Computed values

compound & symmetry & system & method & HSE06 adsorption energy of CO [eV] \\
\hline
wurtzite AlAs(10-10) & P6_3mc & slab: large & the study of adsorption in HSE06 (starting from r²SCAN's structures) & -0.45 \\
PbBiCu3O4(100) & P2/c & slab: large & the study of adsorption in HSE06 (starting from r²SCAN's structures) & -0.29 \\